Calculated properties

formula	symmetry	case	theory	remark	result
interstitial hydrogen in amorphous indium gallium zinc oxide (In:Ga:Zn = 3:1:1)	-	charge +1, as a hydroxyl whose O is bonded to In at 2.10 Å, In at 2.11 Å, In at 2.25 Å, with the next O 1.72 Å from H	r²SCAN	a learned potential made the glass; this method's wavenumbers just missed their lab check	calculated harmonic O-H stretch frequency 3220 cm^-1; O–H bond length 0.991 angstrom; Bader charge of H 0.62 e
otherwise H-terminated Si(110)	-	reaction BCl3(g) → BCl2* + Cl* (dissociative adsorption) at two bonded surface atoms (bare Si and bare Si), 1.25 nm² cell	HSE06-D3(BJ)//r²SCAN+rVV10 with a ωB97M-V cluster correction	not checked against measurements	reactant adsorption energy (negative if bound) -0.46 eV; reaction energy relative to the separated reactants -2.41 eV
amorphous mixed oxide of indium, gallium and zinc in the atomic proportions 1:1:4	-	Zn atom (bonded to 3 O; 3.78 Å from the defect) at an O vacancy (charge +2; the missing O was bonded to 1 In, 1 Ga and 1 Zn; nearest metals In at 2.2 Å, Zn at 2.3 Å, Ga at 2.8 Å, Zn at 3.1 Å and Zn at 3.4 Å)	LAK on r²SCAN geometries	such values missed their lab check; a learned potential made the glass	⁶⁷Zn quadrupole coupling C_Q (eQV_zz/h) 53.5 MHz
freestanding (101)-oriented rutile TiO2 (P42/mnm) film 2 cation layers thick	-	bare	one-shot HSE06 on r²SCAN+rVV10 orbitals and geometries	not checked against measurements	surface formation energy (mean of both faces) 0.96 J m⁻²
polar o-phase of Hf0.5Zr0.5O2 (space group Pca2_1) doped with Nb at 12.5% of cation sites and charge-balanced by vacancies on 3.12% of cation sites	-	stress-free, one quasi-random Zr14Hf13Nb4O64 cell, single domain, axis 1 the long one and 3 along the polarization as counted from fluorite	HSE06	not checked against measurements	piezoelectric modulus d33 -2.4 pm/V; piezoelectric modulus d31 -13.5 pm/V; piezoelectric modulus d32 -3.1 pm/V; piezoelectric modulus d15 -7.4 pm/V; piezoelectric modulus d24 4.2 pm/V; substrate-clamped piezoelectric response d33,f along c -5.33 pm/V
hafnium oxide	-	recoiling O atom, monoclinic baddeleyite structure, axes a < b < c, β = 99°, bonded to 4 Hf, 192-atom cell at 0 K, kicked along [1 0.07 0.37], 61° from pointing at a bonded neighbour, on a line that passes 0.9 Å from the O atom 2.8 Å ahead, one trajectory after a recoil of 27.1 eV	HSE06 on r²SCAN geometries	not checked against measurements	E_stored (relaxed defect configuration) 5.28 eV
α-titanium	-	(0001) top surface, current in that plane and perpendicular to [11-20], single crystal with fully diffuse surfaces	PBEsol + a Boltzmann size-effect model	the lattice has imaginary phonons at 295 K in one or more functionals	thin-film resistivity at 295 K and 5 nm thickness 61.8 μΩ cm; thin-film resistivity at 295 K and 10 nm thickness 55.0 μΩ cm; thin-film resistivity at 295 K and 20 nm thickness 51.8 μΩ cm
reactant complex of the gas-phase reaction Hf(CH3O)3Cp + SiH(NH2)3 → HfH(CH3O)3 + Si(NH2)3(cyclo[CHCHCHCHCH])	-	singlet; second reactant: a molecular model of a hydride on nitride; surface modeled: silicon nitride	ωB97X-D3(BJ)	-	r(Si–C) for the bond made in the reaction 3.60 angstrom; Mayer bond order of the Si–C bond formed in the reaction 0.00
gas-phase reaction SiH3Br → SiH3 + Br	-	-	a collision-limit estimate on ωB97M-V//PBE0-D3(BJ)	not checked against measurements	log10(k∞,max/s⁻¹) at 200 °C -25.4; log10(k∞,max/s⁻¹) at 300 °C -18.1; log10(k∞,max/s⁻¹) at 400 °C -12.9
one N atom replacing one O atom in amorphous In-Ga-Zn oxide (In:Ga:Zn atomic ratio 5:1:6)	-	mean over sites	r²SCAN	a learned potential made the glass; not checked against measurements, and a related check on crystals missed; a single hole may be bound too weakly	trap depth Ec − Et (+/0) 0.44 eV; trap depth Ec − Et (0/-) 0.19 eV; trap level Et − Ev (+/0) 0.62 eV; trap level Et − Ev (0/-) 0.87 eV
amorphous-phase InGaZnO4	-	O atom (bonded to 2 In and 1 Ga; 3.90 Å from the defect) at interstitial H (charge +1; as a hydroxyl; nearest metals In at 2.4 Å, In at 2.6 Å, Ga at 2.9 Å, In at 3.0 Å and Ga at 3.1 Å)	r²SCAN	such values missed their lab check; a learned potential made the glass	¹⁷O quadrupole coupling C_Q (eQV_zz/h) 4.70 MHz; quadrupolar asymmetry parameter ηQ 0.25
Rh	Fm-3m	Rh vacancy	RPBE	the same calculation in r2SCAN missed its lab check on diffusion in compounds, but not in pure metals	migration barrier 1.75 eV; activation energy of diffusion, formation plus migration 3.43 eV
zb-Al0.67Sc0.33N:Hf with Hf on 6.25% of cation sites and compensating cation vacancies on 2.08%	-	stress-free, one quasi-random Al28Sc16Hf3N48 cell	r²SCAN	not checked against measurements	unit-cell edge length a 4.582 angstrom
monoclinic polymorph of ZrO2 (space group P21/c)	-	clamped to the polar phase's (001) plane at +2% biaxial strain, in its own lowest orientation	LDA	not checked against measurements	short lattice constant of the pseudocubic cell 5.109 angstrom; pseudocubic lattice parameter bpc, with apc ≤ bpc ≤ cpc 5.117 angstrom; largest of the three pseudocubic cell lengths 5.318 angstrom
amorphous SiCN:H with a hydrogen content of 39 at.% (simulation cell Si36N22C28H54)	-	reaction Si-N + H2O → Si-OH + H-N of one molecule with one Si-N bond, at one 1.75 Å bond picked for a low transition state, with the attacked Si bonded to 1 H and 3 N, and the leaving N to 3 Si at angles of 113° and 122° to the bond	rev-vdW-DF2 on r²SCAN+rVV10 geometries	the same calculation in r2SCAN+rVV10 missed its lab check on reaction energies; the glass is a bond-switching model	ΔrE relative to the infinitely separated molecule and glass, negative if exoergic -0.04 eV
bond-breaking step that turns adsorbed SiHF2 into adsorbed SiF2 plus hydrogen adatom on Co/Si-terminated CoSi2(110)	-	-	r²SCAN+rVV10//rev-vdW-DF2	not checked against measurements	reaction energy for separately adsorbed reactants and products 0.02 eV
amorphous mixed oxide of indium, gallium and zinc in the atomic proportions 2:1:1	-	Zn atom (bonded to 3 O; to 4 O without the defect; 2.94 Å from the defect) at interstitial H (charge -1; as a hydroxyl; nearest metals Ga at 2.4 Å, In at 2.7 Å, In at 2.9 Å, Zn at 2.9 Å and In at 3.1 Å)	r²SCAN	such values missed their lab check; a learned potential made the glass; the structure isn't a minimum in HSE06; it may ionize in a larger cell; metals trap two of the electrons, and in HSE06 such forms are almost never as stable as charge +1; includes a lasting rearrangement of the glass; the sign means little, as η is near 1	⁶⁷Zn quadrupole coupling C_Q (eQV_zz/h) 13.7 MHz; quadrupolar asymmetry parameter ηQ 0.91
amorphous Si3N4 with 4.3 NH2 and 4.3 NH per nm²	-	reaction N-H* + MoOF4 → N-MoOF3* + HF at a full inhibitor layer of acetylacetone (enol) (bound by Hacac + NH2* → C5H7O2* + NH3; 3.4 per nm²), 1.16 nm² cell, gas at 10 Pa	transition-state theory on r²SCAN+rVV10	not checked against measurements; its edge-sharing tetrahedra may be unusually reactive; one patch of a glass that a learned potential made; the slab has a lower form; with estimated vibrations	Arrhenius activation energy for product desorption into the gas phase at 400 °C 0.27 eV; log10 of the prefactor of desorption of the gaseous product in s⁻¹ at 400 °C 14.2; log10 of the rate coefficient for desorption of the gaseous product in s⁻¹ at 400 °C 12.2
gas-phase dissociation Ir(CNMe) → Ir + CNMe	-	CNMe: methyl isocyanide	PBE0-D3(BJ)//ωB97X-D3(BJ)	not checked against measurements	BDE(0 K) 2.84 eV
bare NiAl(110)	-	Cl atom (bonded to W) of intact adsorbed WCl5, coverage 1.08 per nm²	r²SCAN on r²SCAN+rVV10 geometries	-	ground-state q_Bader(Cl) -0.51 e
reaction [Zn(H2O)6]²⁺ + N2H4 ⇌ [Zn(N2H4)(H2O)5]²⁺ + H2O in aqueous solution	-	ligand, in any protonation state: hydrazine	PBE0-D3(BJ)/SMD//B3LYP-D4 with no outer waters	the same calculation in ωB97M-V/SMD missed its lab check; the method's mean absolute error on like measurements is 8.8 log units	log10 of the complex formation constant at 25 °C 4.5
Pca2₁ ZrO2 with 6.25% Gd on cation sites, compensated by vacancies on 1.56% of O sites	-	(001) film at -2% biaxial strain, one quasi-random Zr30Gd2O63 cell, single domain, axis 1 the long one and 3 along the polarization as counted from fluorite	r²SCAN	not checked against measurements	e31 piezoelectric coefficient 0.82 C/m²; e32 piezoelectric coefficient -1.82 C/m²; e15 piezoelectric coefficient 0.16 C/m²; e24 piezoelectric coefficient 1.14 C/m²
amorphous mixed oxide of indium, gallium and zinc in the atomic proportions 1:3:6	-	H atom (neighbours Ga at 1.78 Å (which has 5 O); nearest O at 2.40 and 2.46 Å) with the most spin in its sphere at interstitial H (charge 0; as H on metal; nearest metals Ga at 1.8 Å, Ga at 2.5 Å, Zn at 2.7 Å, Zn at 3.1 Å and Zn at 3.3 Å)	HSE06 on r²SCAN geometries	a learned potential made the glass; this form is never the stable one in HSE06	s-orbital spin population in the atom's PAW sphere 0.275 electrons
Ge dangling bond backed by two Si and one Ge near the interface of SiO2 on relaxed Si0.25Ge0.75(001)	-	0.9 Å into the Si0.25Ge0.75 from interface 1, total charge +1, reaction: Ge-H + H in a bond of the channel → bare Ge + H2	r²SCAN	one path at one site in one model; the same calculation in HSE06 missed its lab check	energy of the initial configuration referenced to the lone neutral dangling bond, a free H2 molecule and a hole at the Si0.25Ge0.75 VBM -0.12 eV; transition-state energy relative to an isolated neutral dangling bond, gas-phase H2 and a hole at the valence-band maximum of Si0.25Ge0.75 0.82 eV; relative energy of the final state (zero = isolated neutral dangling bond + H2 gas + hole at EV of Si0.25Ge0.75) 0.57 eV
gas-phase reaction GeMe3(CF3) → GeMe2(CF3) + Me	-	-	a collision-limit estimate on ωB97M(2)//PBE0-D3(BJ)	not checked against measurements	log10(k∞,max/s⁻¹) at 200 °C -19.5; log10(k∞,max/s⁻¹) at 300 °C -12.8; log10(k∞,max/s⁻¹) at 400 °C -8.1
the second intermediate in the aqueous cleavage of the Si-O bond of Si(OH)3-OGe(OH)3 (a cluster model of SiGe's oxide) by water	-	3 further explicit waters, in pure water, associative path; at this point: adduct	ωB97M-V/SMD//B3LYP-D4	-	Wiberg index of the scissile Si–O bond to the leaving group 0.50; intrinsic atomic orbital (IAO) charge on the Si center 1.87 e; intrinsic atomic orbital (IAO) charge of the departing oxygen -0.96 e
Sn in place of one Si atom in the top plane of the Co/Si-terminated CoSi(100) surface	-	-	r²SCAN+rVV10 on rescaled rev-vdW-DF2 geometries	the same calculation in rev-vdW-DF2 missed its lab check on pure metals; the slab may have a lower magnetic state; the clean slab may be magnetic	substitution energy E_sub (Sn from solid α-Sn, Si to solid Si) 0.38 eV
the gas-phase ligand exchange SiH(N(CH3)2)3 + AlH3 → SiH2(N(CH3)2)2 + AlH2(N(CH3)2)	-	-	ωB97M-V//ωB97X-D3(BJ)	-	quantum tunnelling correction factor at 100 °C from the Eckart model for the highest transition state 1; quantum tunnelling correction factor at 200 °C from the Eckart model for the highest transition state 1; quantum tunnelling correction factor at 300 °C from the Eckart model for the highest transition state 1; quantum tunnelling correction factor at 400 °C from the Eckart model for the highest transition state 1
Ag at the bcc Mo Σ5 (310)[001] symmetric tilt GB	-	one solute atom per 0.78 nm²	r²SCAN	not checked against measurements	FS segregation energy with the solute in its most stable site on either fracture surface, substitutional site in bulk Mo as zero (negative = bound) -2.53 eV
Ir(111), with a quarter layer of O in fcc hollows (2×2)	-	surface Ir atom (bonded to O and 9 Ir, and to C of the adsorbate; 1.0 Å below the adsorbate-free surface's top heavy atom) beside the adsorbed product of the step Pt(MeCp)Me3 → C9H15Pt* + H* (Pt(MeCp)Me3 dissociates at a C-H bond of the ring's methyl), coverage 0.98 per nm²	r²SCAN+rVV10	the product may have lower forms	bond distance R(Ir–O) 2.06 angstrom; shortest Ir–Ir bond 2.59 angstrom; maximum Ir–Ir bond length 2.97 angstrom; Ir–C bond length to the adsorbate 2.14 angstrom
gas-phase dissociative ionization e⁻ + B(iPr)Cl2 → BCl2⁺ + iPr + 2 e⁻	-	-	PBE0-D3(BJ)//ωB97X-D3(BJ)	not checked against measurements	0 K thermochemical limit for the reaction 11.48 eV
a shorted capacitor of wurtzite Al0.67Sc0.33N (0001) between Pt(111) electrodes	-	10 cation planes thick, ordered alloy with zigzag chains of the rarer cation, fcc Pt strained to fit the film, abrupt single-domain model	PBEsol on r²SCAN+rVV10 geometries	the same calculation in HSE06 missed its lab check	n-type SBH (polarization away from the interface) 1.56 eV; n-type SBH (polarization into the interface) 1.86 eV; hole barrier height for polarization directed away from the interface 1.28 eV; hole barrier height for polarization directed toward the interface 0.98 eV